Simulation summary

Calculations on gaseous SiH2(NiPr2)⁻ (singlet, anion of: (diisopropylamido)dihydridosilicon) with ωB97X-D3(BJ) yield a shortest Si–H bond length (central atom to ligand) of 1.545 Å, a maximum Si–H distance (central atom to ligand) of 1.559 Å, a R_Si–N of 1.819 Å, a hydrogen–silicon–hydrogen angle of 94 °, a narrowest H–Si–N angle of 97 ° and a largest H–Si–N bond angle of 100 °.
With rev-vdW-DF2, we obtain for the TiSi(210) surface reaction SiCl3CH3* → SiCl2CH3* + Cl* (Si-terminated slab, cell edges b < c < a) (remark: this method missed its lab check) a forward barrier E_a,fwd, referenced to the adsorbed reactant of 0.33 eV and a saddle-point energy with respect to the gaseous reactant of -0.29 eV.
With B2GP-PLYP-D3(BJ)//ωB97X-D3(BJ), we obtain for gaseous n-C3F7OCF=CF2 (name: perfluoro(propyl vinyl ether)) an ionisation energy (vertical) of 10.52 eV, an adiabatic ionization energy of 9.46 eV and an adiabatic electron affinity of 0.41 eV.
Calculations on boron interstitial migration in cubic cobalt aluminide (CoAl) (Pm-3m, no. 221) with r²SCAN (remark: not checked against measurements; run without spin, though r2SCAN would give the crystal moments) yield a migration energy for three-dimensional diffusion excluding zero-point energy of 0.85 eV and a ZPE-corrected migration barrier for 3D diffusion of 0.81 eV.
Calculations on a-InGaZnO (In:Ga:Zn = 1:4:1) with one O atom replaced by F (O site, originally CN = 3 with r(O–Ga) = 1.87, 2.10 Å and r(O–In) = 2.18 Å) with DD-PBE0 (remark: a learned potential made the glass; not checked against measurements; one site in one model) yield an energy change on filling the oxygen vacancy from ½F2 (charge 0 before and +1 after, Fermi level at the conduction band edge, negative if favourable) of -4.69 eV and an energy change on filling the oxygen vacancy from ½F2 (charge +2 before and +1 after, Fermi level at the conduction band edge, negative if favourable) of -5.00 eV.
With r2SCAN on HSE06 geometries, we obtain for a N_i center in beta-silicon nitride (charge -2, spin 1/2, about C1 symmetry, nucleus: N with 3 Si at 1.70 to 1.83 Å, 2.3 Å from the atom with the most spin) (remark: this charge is never the stable one) a quadrupolar coupling constant C_Q for nitrogen-14 of -1.98 MHz and a spin density integrated over the atom's Voronoi cell of 0.094 electrons.
With PBEsol (partly with r2SCAN force constants) + T-matrix and Boltzmann transport, we obtain for a Ni_i center in c-boron nitride (q = +2, 2 unpaired spins, without phonon-carrier scattering) (remark: the same calculation in r2SCAN missed its lab check on dopants that give free carriers; the defect's scattering is probably a little low; leaves out scattering by the defect's spin or reorientation; rough, as it's largely extrapolated to long waves; rough, as a distortion around the defect is nearly unstable) a 300 K lattice thermal conductivity at a defect density of 1E21 cm-3 of 72.6 W/m·K.
With r2SCAN ΔSCF on r2SCAN+rVV10 geometries, we obtain for a surface Ni atom (bonded to 5 Si, and to Ta of the adsorbate; level with the adsorbate-free surface's top heavy atom) beside intact adsorbed TaCl5 on pristine (010) facet of Pnma NiSi (smallest lattice constant b) (surface coverage 0.89 nm⁻²) (remark: its lab check passed, but had no case like this; the thin slab distorts; the surface is metastable, as it has a lower form; at best metastable, as a reacted form is lower) an E_B(Ni 2p3/2) − E_B(substrate Ni 2p3/2) of -0.13 eV, a Ni 2p3/2 BE shift from the substrate line (initial-state part only) of -0.04 eV and a final-state (screening) contribution to the Ni 2p3/2 binding energy shift from the substrate line of -0.09 eV.